We ran HSE06 on C on the N site in β-Si3N4 (P6_3/m, no. 176) (charge 0, spin 1/2, on the N site with 3 Si at a mean 1.73 Å, about C3h symmetry, nucleus: Si with 4 N at 1.73 to 1.74 Å, 3.38 Å from the atom with the most spin, mean of 6 alike) (remark: the isotropic part lacks core polarization) and found that its isotropic ²⁹Si hyperfine coupling a is 1.51 MHz and its axial ²⁹Si hyperfine coupling b (A∥ = a + 2b) is -0.53 MHz. When the complex formed by N at an interstitial site and interstitial C in 4H-SiC (P6_3mc, no. 186) (4H polytype, charge 0, spin 1/2, about C1 symmetry, nucleus: Si with 4 C at 1.84 to 1.89 Å, 2.75 Å from the atom with the most spin) is calculated with HSE06 (remark: this charge is never the stable one; the isotropic part lacks core polarization), the isotropic ²⁹Si hyperfine coupling a is -102 MHz and the axial ²⁹Si hyperfine coupling b (A∥ = a + 2b) is -7.07 MHz. When interstitial Mn in diamond cubic Si (Fd-3m) (charge +1, spin 2, about C3v symmetry, nucleus: Si with 4 Si at 2.34 to 2.41 Å and 1 Mn at 2.47 Å, 2.47 Å from the atom with the most spin, mean of 3 alike) is calculated with HSE06 (remark: the isotropic part lacks core polarization), the isotropic ²⁹Si hyperfine coupling a is 5.62 MHz and the axial ²⁹Si hyperfine coupling b (A∥ = a + 2b) is 1.09 MHz. When Cu on the Si site in low quartz (SiO2) (charge -1, spin 1, about C2 symmetry, nucleus: Si with 4 O at 1.58 to 1.63 Å, 3.14 Å from the atom with the most spin, mean of 2 alike) is calculated with r²SCAN on HSE06 geometries (remark: the isotropic part lacks core polarization), the isotropic ²⁹Si hyperfine coupling a is 0.14 MHz and the axial ²⁹Si hyperfine coupling b (A∥ = a + 2b) is -0.74 MHz. When a vacancy of O next to a vacancy of O in Si2N2O (Cmc21) (charge -1, spin 1/2, about Cs symmetry, nucleus: Si with 3 N at 1.76 to 1.83 Å and 1 Si at 2.44 Å, with the most spin, mean of 2 alike) is calculated with PBEsol on HSE06 geometries (remark: the isotropic part lacks core polarization), the isotropic ²⁹Si hyperfine coupling a is 0.42 MHz and the axial ²⁹Si hyperfine coupling b (A∥ = a + 2b) is -10.2 MHz.